{"compound": "Rb3LaBr6", "space_group": "C2/m", "system": "at the lattice parameters of Rb3LaCl6", "method": "WC", "calculated VBM–CBM gap [eV]": 4.41}
{"compound": "V2Ru2Co3Pt", "space_group": "Fmmm", "method": "r2SCAN", "mass density [g cm⁻³]": 11.46, "avg. NN distance rNN [Å]": 2.550, "a-axis length [Å]": 7.153, "b lattice parameter [Å]": 7.273, "lattice parameter c [Å]": 7.532, "average bond length from Pt to its 12 closest atoms [Å]": 2.588}
{"compound": "SrMg2O3", "space_group": "Immm", "method": "PBEsol", "remark": "without LO-TO splitting", "highest-frequency Γ mode without LO–TO splitting [cm⁻¹]": 557}
{"compound": "PtCuIn4", "space_group": "I422", "method": "LDA", "remark": "doubtful", "density of states within about 0.2 eV of the Fermi energy [states/eV per atom]": 0.393}
{"compound": "BaFeSO6", "space_group": "P312", "method": "PBE0", "calculated VBM–CBM gap [eV]": 3.87}
{"compound": "CsNaS", "space_group": "P-6m2", "method": "PBEsol", "stiffness matrix element C13 [GPa]": 7.36, "stiffness matrix element C33 [GPa]": 31.31, "stiffness matrix element C44 [GPa]": 7.86, "polycrystalline Poisson's ratio ν (Hill average)": 0.290, "longitudinal wave velocity of the polycrystalline aggregate [km s⁻¹]": 3.222, "transverse sound velocity vt of the polycrystalline aggregate [km s⁻¹]": 1.752}
{"compound": "ZrAuCu2", "space_group": "Pmm2", "system": "at the lattice parameters of ZrAuAg2", "method": "optB88-vdW", "density of states within about 0.2 eV of the Fermi energy [states/eV per atom]": 0.615, "Fermi velocity averaged over the Fermi surface [10⁵ m/s]": 4.397}
{"compound": "ordered ZnGe0.5Si0.5Sb2", "space_group": "I-42m", "method": "PET-OMat-S (machine-learned potential)", "mean atomic volume [Å^3/atom]": 29.0}
{"compound": "ordered Mg0.75Zn0.25S0.5Se0.5", "space_group": "R3m", "method": "r2SCAN+D3(BJ)", "calculated lowest direct bandgap [eV]": 2.717}
{"compound": "MgCdSeTe", "space_group": "R3m", "method": "PBEsol", "bulk modulus B [GPa]": 43}
{"compound": "ordered Cd0.875Hg0.125S", "space_group": "P3m1", "method": "Stillinger-Weber (force field)", "remark": "without LO-TO splitting", "highest-frequency Γ mode without LO–TO splitting [cm⁻¹]": 382}
{"compound": "Al4P2AsSb", "space_group": "R3m", "system": "-1.5% biaxial strain in the (0001) plane", "method": "GFN1-xTB (tight binding)", "mean atomic volume [Å^3/atom]": 21.8}